DFT results

clean Mo(110), surface Mo atom (bonded to 10 Mo, and to S of the adsorbate; level with the adsorbate-free surface's top heavy atom; one of 3 alike) beside reacted H2S (split into S (on Mo) and 2 × H (on Mo)), coverage 0.89 per nm² by PBEsol ΔSCF on r2SCAN+rVV10 geometries (remark: other products may be lower) -> EB(Mo 3d5/2) (EF = 0, calibrated to one experimental line) 227.79 eV, Mo 3d5/2 binding energy shift relative to the substrate peak -0.11 eV